{"formula": "Co3Ta", "sg": "P6_3/mmc", "case": "(10-10) facet, 8.8 Å film", "xc": "PBEsol+DMFT", "highest long-lived on-site d-electron moment in the paramagnetic (PM) phase [Bohr magnetons]": 0.781, "highest instantaneous on-site magnetic moment of the d electrons [Bohr magnetons]": 1.579, "m*/m_band": 1.821}
{"formula": "ZnIrMnTi", "sg": "F-43m", "case": "(110) facet, 4.2 Å film", "xc": "r2SCAN+rVV10", "remark": "doubtful", "net spin moment [μB per atom]": 0.73}
{"formula": "Zr2HfSe3Te3", "sg": "P3m1", "case": "Bi dopant on a Te site (site 3 of 3), 1 in 12", "xc": "r2SCAN meta-GGA", "remark": "doubtful: it includes the strain energy of another functional's geometry", "substitution energy [eV]": 1.71}
{"formula": "Pb5STe3Se", "sg": "Imm2", "xc": "HSE12", "calculated band gap Eg [eV]": 0.94}
{"formula": "Al2CuCr", "sg": "P4/mmm", "case": "vanadium dopant on a Cr site, 1 in 8", "xc": "MACE-MPA-0 (machine-learned potential)", "substitution energy [eV]": -0.26}
{"formula": "In2Rh4CaBa", "sg": "P2/m", "xc": "DFT (PBEsol)", "near-Fermi-level density of states (DOS, window half-width ≈ 0.4 eV) [states/eV per atom]": 0.758, "energy relative to the composition-weighted average of BaRh2In and CaRh2In in their R-3m forms [meV/atom]": 10.34}
{"formula": "Sn3InAg4Ba2", "sg": "P-4m2", "case": "neutral vacant Sn site (5-fold site), 30-atom cell", "xc": "optB88-vdW", "near-Fermi-level density of states (DOS, window half-width ≈ 0.4 eV) [states/eV per atom]": 0.522}
{"formula": "ordered Zr0.5Ti0.5C", "sg": "R-3m", "xc": "r2SCAN meta-GGA", "lattice parameter along the a axis [Å]": 3.209, "lattice parameter c [Å]": 15.63, "ρ [g/cm³]": 5.828, "average nearest-neighbor distance [Å]": 2.242, "minimum distance between any two atoms [Å]": 2.219}
{"formula": "TlRbI2", "sg": "R3m", "xc": "HSE06 hybrid DFT", "lattice parameter along the a axis [Å]": 5.040, "lattice parameter c [Å]": 26.37, "ρ [g/cm³]": 4.670, "average nearest-neighbor distance [Å]": 3.608, "minimum distance between any two atoms [Å]": 3.571}
{"formula": "Bi2SSe2", "case": "neutral vacant Se site (3-fold site) in a sheet, 35-atom cell", "xc": "DFT (PBEsol)", "remark": "doubtful", "ionization energy [eV]": 5.72}
{"formula": "Cu5Pt7", "sg": "C2/m", "case": "(010) facet, 8.1 Å film", "xc": "r2SCAN meta-GGA", "electron work function [eV]": 4.99}
{"formula": "TaHfN2", "sg": "P-3m1", "case": "(10-10) facet, 10.3 Å film", "xc": "HSE06 hybrid DFT", "remark": "doubtful: it includes the strain energy of another functional's geometry", "γ_surf [J/m2]": -0.07}
{"formula": "MgZnGa2Al2O8", "sg": "Imm2", "xc": "DFT (PBEsol)", "transverse elastic wave velocity in the polycrystal [km/s]": 4.304, "Debye temperature (elastic) [K]": 664.6}
{"formula": "Pt4La3Ge2", "sg": "C2/m", "case": "(001) facet, 16.5 Å film", "xc": "r2SCAN+SOC", "near-Fermi-level density of states (DOS, window half-width ≈ 0.2 eV) [states/eV per atom]": 0.542}
{"formula": "bandylite (H4CuBO4Cl)", "case": "Al dopant on a B site, 1 in 4", "xc": "WC", "remark": "doubtful: it includes the strain energy of another functional's geometry", "substitution energy [eV]": -0.75}
{"formula": "ZnAgSr2", "sg": "Amm2", "case": "(010) facet, 4.5 Å film", "xc": "PET-OMAD-S (machine-learned potential)", "γ_surf [J/m2]": 0.47}